First-principles data

| Formula | Space group | System | Method | Total spin magnetic moment of the cell [μB] | Maximum spin magnetic moment on a single atom [μB] |
|---|---|---|---|---|---|
| Cd2Cl3Br | No. 156 | S dopant on a Br site, 1 in 4 | DFT-LDA | 0.998 | 0.355 |